DFT results

Task: estimate the HSE result for CaCuAs (space group I41md).
Answer: density of states within about 0.2 eV of the Fermi level 0.101 states/eV per atom

Task: estimate the HSE result for L12 AgCu3 (space group Pm-3m).
Answer: density of states within about 0.2 eV of the Fermi level 0.265 states/eV per atom